We ran PBEsol on a neutral Pt vacancy in Ti3PtC2 (space group P63/mmc) (48-atom cell, from the pure elements) and found that its formation energy is 2.37 eV. We ran optPBE-vdW on the (101) surface of Ti4CuBi2 (space group I4/mcm) (10.9 Å film) and found that its density of states within about 0.2 eV of the Fermi level is 1.387 states/eV per atom.